ωB97M-V/SMD//B3LYP-D4 gives the two-HF pathway for Si–N cleavage of the silicon nitride model cluster SiH(OH)₂-NHSiH₃ in water (3 extra explicit H2O, [preassociated etchant] = 1 M, associative mechanism) (remark: this method missed its lab check) a G(reactant complex) − G(separated reactants) at 25 °C of 27.0 kJ mol⁻¹, a first transition-state free energy referenced to the reactants at infinite separation (silicon–fluorine bond formation, 25 °C) of 46.0 kJ mol⁻¹, a ΔG of the adduct intermediate with respect to the separate reactants at 25 °C of -13.9 kJ mol⁻¹ and a ΔG of the product complex vs. separated reactants (25 °C) of -47.5 kJ mol⁻¹. ωB97M-V/C-PCM//B3LYP-D4 gives the reaction of the H₂PO₄⁻ anion with Si(OSiH₃)₃–OSiH₃ (model compound for SiO₂) that cleaves the Si–O linkage in water (3 additional explicit H₂O, etchant at 1 mol L⁻¹, associative reaction path) (remark: this method missed its lab check) a G(reactant complex) − G(separated reactants) at 25 °C of 34.7 kJ mol⁻¹, a first transition-state free energy referenced to the reactants at infinite separation (silicon–oxygen bond formation, 25 °C) of 53.3 kJ mol⁻¹, a ΔG of the adduct intermediate with respect to the separate reactants at 25 °C of 28.1 kJ mol⁻¹, a ΔG‡ of the second TS (Si–O scission with H transfer, 25 °C) measured from the separated reactants of 63.0 kJ mol⁻¹ and a ΔG of the product complex vs. separated reactants (25 °C) of 20.5 kJ mol⁻¹. LC-ωPBE-D3(BJ)/SMD//B3LYP-D4 gives aqueous-phase scission of the germanium–oxygen bond in Ge(OH)-OGeOH (a molecular model for GeO) by the F⁻ ion (3 additional explicit H₂O, etchant at 1 mol L⁻¹, associative reaction path) (remark: this method missed its lab check) a G(reactant complex) − G(separated reactants) at 25 °C of 26.2 kJ mol⁻¹, a G_rel of the 1st intermediate (adduct, T = 25 °C, referenced to separated reactants) of 8.1 kJ mol⁻¹, a ΔG(TS2, 2 H transfers) vs. separated reactants at 25 °C of 22.5 kJ mol⁻¹, a free energy of intermediate 2 (an adduct) with respect to the isolated reactants at 25 °C of 12.4 kJ mol⁻¹, a free energy at 25 °C of the third activated complex (2 hydrogen transfers) with the separated reactants taken as zero of 18.0 kJ mol⁻¹ and a relative Gibbs energy of intermediate 3 (adduct, 25 °C, separated reactants = 0) of 5.0 kJ mol⁻¹. ωB97M-V/C-PCM//B3LYP-D4 gives Si–C bond cleavage by HF in the low-k organosilicate cluster model Si(OH)₃-CH₃ in aqueous solution (2 additional explicit H₂O, etchant at 1 mol L⁻¹, associative reaction path) (remark: this method missed its lab check) a G(reactant complex) − G(separated reactants) at 25 °C of 24.0 kJ mol⁻¹, a ΔG_TS1 vs. isolated reactants (Si–F bond making plus 2 H transfers, T = 25 °C) of 89.1 kJ mol⁻¹, a ΔG of the adduct intermediate with respect to the separate reactants at 25 °C of 78.1 kJ mol⁻¹, a Gibbs free energy of TS2 (Si–C bond cleavage with H transfer) relative to the separated reactants at 25 °C of 172.3 kJ mol⁻¹ and a ΔG of the product complex vs. separated reactants (25 °C) of -92.1 kJ mol⁻¹. PBE0-D3(BJ)/SMD//B3LYP-D4 predicts that the Si-H bond of Si(OSiH₃)(SiH₃)₂-H, a model cluster for native silicon oxide, oxidized by aqueous H₂O₂ with added NH₃ (3 additional explicit water molecules, 1 M preassociated etchant, stepwise oxidation) (remark: this method missed its lab check) has a G(reactant complex) − G(separated reactants) at 25 °C of 26.5 kJ mol⁻¹, a free energy of TS1 (Si–O formation with H transfer) relative to the isolated reactants at 25 °C of 34.8 kJ mol⁻¹, a ΔG of the adduct intermediate with respect to the separate reactants at 25 °C of 31.3 kJ mol⁻¹, a ΔG(TS2) vs. separated reactants (O–H formation, Si–H and O–O scission, H transfer, 25 °C) of 65.8 kJ mol⁻¹ and a ΔG of the product complex vs. separated reactants (25 °C) of -418.3 kJ mol⁻¹. ωB97M-V/C-PCM//B3LYP-D4 predicts that In-N bond breaking by H2O in the water-solvated In(OH)F(H₂O)-NHIn(OH)₂(H₂O) cluster model of InN (+3 explicit H2O, pure H2O, hydrolysis) (remark: this method missed its lab check; includes the metal's uptake of water; the metal may hold too few waters; forms with a further bridge, which can be much lower, were left out) has a G(reactant complex) − G(separated reactants) at 25 °C of -68.4 kJ mol⁻¹ and a relative free energy of the transition state with respect to the separated reactants, In-N scission and H transfer at 25 °C of -2.3 kJ mol⁻¹. LC-ωPBE-D3(BJ)/SMD//B3LYP-D4 gives the aqueous cleavage of the In-As bond of In(OH)2(H2O)-AsH2 (a cluster model of InAs) by water (1 further explicit water, in pure water, hydrolysis) (remark: this method missed its lab check; includes the metal's uptake of water; the metal may hold too few waters) a G(reactant complex) − G(separated reactants) at 25 °C of 2.2 kJ mol⁻¹, a G(TS1) − G(separated reactants), 3 H transfers, 25 °C of 87.2 kJ mol⁻¹, a free-energy change at 25 °C from the separated reactants to the intermediate with the bond unbroken and no new group besides water on the metal of 40.9 kJ mol⁻¹ and a Gibbs free energy change ΔG on going from the separated reactants to the second TS (In–As scission) at 25 °C of 55.6 kJ mol⁻¹. ωB97M-V/C-PCM//B3LYP-D4 gives the OH⁻-induced splitting of the Si–N bond of the water-solvated silicon nitride cluster Si(OH)₃-NH₂ (6 additional explicit H₂O, etchant at 1 mol L⁻¹, associative reaction path) (remark: this method missed its lab check) a G(reactant complex) − G(separated reactants) at 25 °C of -14.3 kJ mol⁻¹, a ΔG_TS1 vs. isolated reactants (Si–O bond making plus 2 H transfers, T = 25 °C) of 42.2 kJ mol⁻¹, a ΔG of the adduct intermediate with respect to the separate reactants at 25 °C of -0.1 kJ mol⁻¹, a Gibbs free energy change ΔG on going from the separated reactants to the second TS (Si–N scission) at 25 °C of -0.6 kJ mol⁻¹ and a ΔG of the product complex vs. separated reactants (25 °C) of -56.9 kJ mol⁻¹. LC-ωPBE-D3(BJ)/SMD//B3LYP-D4 gives the aqueous cleavage of the Si-O bond of Si(C(CH3)3)(CH3)2-OSiH3 (a cluster model of a silylated oxide or low-k film) by acid hydrolysis with H3O⁺ (3 further explicit waters, etchant at 1 mol/L, direct path with no adduct) (remark: this method missed its lab check; probably too high, as the hydronium must stay beside the bond) a G(reactant complex) − G(separated reactants) at 25 °C of 35.5 kJ mol⁻¹, a Gibbs free energy of the TS relative to separated reactants, Si-O formation with Si-O cleavage and H transfer, at 25 °C of 114.7 kJ mol⁻¹ and a ΔG of the product complex vs. separated reactants (25 °C) of 50.7 kJ mol⁻¹. ωB97M-V/C-PCM//B3LYP-D4 gives the reaction of the HF₂⁻ anion with Si(GeH₃)(OH)₂–GeH₃ (model compound for SiGe) that cleaves the Si–Ge linkage in water (4 additional explicit H₂O, etchant at 1 mol L⁻¹, associative reaction path) (remark: this method missed its lab check) a G(reactant complex) − G(separated reactants) at 25 °C of 14.1 kJ mol⁻¹, a first transition-state free energy referenced to the reactants at infinite separation (silicon–fluorine bond formation, 25 °C) of 38.2 kJ mol⁻¹, a G_rel of the 1st intermediate (adduct, T = 25 °C, referenced to separated reactants) of 20.6 kJ mol⁻¹, a Gibbs free energy change ΔG on going from the separated reactants to the second TS (Si–Ge scission) at 25 °C of 25.4 kJ mol⁻¹, a G_rel of intermediate 2 after bond scission and attachment of a new group to the center (25 °C, reference: separated reactants) of 5.5 kJ mol⁻¹ and a free energy at 25 °C of the third activated complex (2 hydrogen transfers) with the separated reactants taken as zero of 12.4 kJ mol⁻¹. ωB97M-V/SMD//B3LYP-D4 predicts that the aqueous cleavage of the Sn-O bond of SnF3-OSi(OH)3 (a cluster model of a silicate of Sn) by HF with H3O⁺ (3 further explicit waters, etchant at 1 mol/L, its parts already together, a path on which the metal first binds the new group) (remark: this method missed its lab check; includes the metal's uptake of water; the metal may hold too few waters; forms with a further bridge, which can be much lower, were left out) has a G(reactant complex) − G(separated reactants) at 25 °C of -84.5 kJ mol⁻¹, a free energy of TS1 (Sn–F formation with H transfer) relative to the isolated reactants at 25 °C of -53.3 kJ mol⁻¹, a relative Gibbs energy of intermediate 1 (bond intact, new group other than H2O on the metal center, 25 °C, separated reactants = 0) of -102.2 kJ mol⁻¹, a G(INT2) − G(separated reactants) at 25 °C (bond intact, new non-aqua ligand on the metal) of -97.5 kJ mol⁻¹, a ΔG(TS3, Sn–O cleavage) vs. separated reactants at 25 °C of -73.5 kJ mol⁻¹ and a ΔG of the product complex vs. separated reactants (25 °C) of -110.3 kJ mol⁻¹. LC-ωPBE-D3(BJ)/SMD//B3LYP-D4 gives Zr-O bond breaking by H2O in the water-solvated Zr(OH)₃-OZr(OH)₃ cluster model of ZrO₂ (no added explicit waters, c(etchant) = 1 mol dm⁻³, via hydrolysis) (remark: this method missed its lab check; includes the metal's uptake of water; the metal may hold too few waters; forms with a further bridge, which can be much lower, were left out) a G(reactant complex) − G(separated reactants) at 25 °C of -13.7 kJ mol⁻¹, a G(TS) − ΣG(isolated reactants) for Zr–O bond cleavage at 25 °C of 40.7 kJ mol⁻¹ and a ΔG of the product complex vs. separated reactants (25 °C) of 32.4 kJ mol⁻¹.